Computed values

Formula, Space group, Functional, Result
monoclinic V₂I₃Br, C2/m, r²SCAN+U+rVV10, hole mass (along b) 6.1 m_e; hole mass (at 8° from c) 10 m_e; hole mass (at 8° from the normal to the bc plane) 19 m_e
trigonal RbTlZnF₆, P312, r2SCAN, hole mass (in the ab plane) 14 m_e